## ZnS (space group P63mc, hexagonal), +3% (0001) biaxial strain, out-of-plane dimension fixed
PBEsol results
average electron effective mass: 0.16 mₑ
measured: unstrained ZnS (phase not stated): electron mass = 0.28 m_e (300 K)

## Ga4AlAs5 (space group R3m, rhombohedral), in the unit cell of Ga4AlP5
PBE results
remark: doubtful
average electron effective mass: 0.35 mₑ

## 3C-SiC (space group F-43m), +3% uniaxial strain along [110]
PBEsol results
average electron effective mass: 0.30 mₑ
measured: unstrained SiC (3C, F-43m): electron mass = 0.32 m_e (conductivity)

## AlBN2 (space group R3m), -0.5% uniaxial strain along [0001]
PBEsol results
average electron effective mass: 0.42 mₑ

## YLaAl2O6 (space group R3)
r²SCAN results
average electron effective mass: 0.77 mₑ

## BaSnZr2O6 (space group Pmm2, orthorhombic)
PBEsol results
average electron effective mass: 0.79 mₑ

## vacancy-ordered double perovskite Rb2TeCl6 (space group Fm-3m, cubic)
GLLB-SC results
average electron effective mass: 0.79 mₑ

## Al3SbP2 (space group Cc, monoclinic)
PBE results
remark: doubtful
average electron effective mass: 0.33 mₑ

## Ga3Al2N5 (space group Imm2)
PBEsol results
average electron effective mass: 0.22 mₑ

## Ca2YTaF12 (space group C222)
LDA results
remark: doubtful
average electron effective mass: 7.00 mₑ

## MgZn2S3 (space group P3m1)
TASK results
average electron effective mass: 0.26 mₑ

## K4AgAuSbAs (space group Cm, monoclinic), -0.75% (001) biaxial strain
PBEsol+D3 results
average electron effective mass: 0.31 mₑ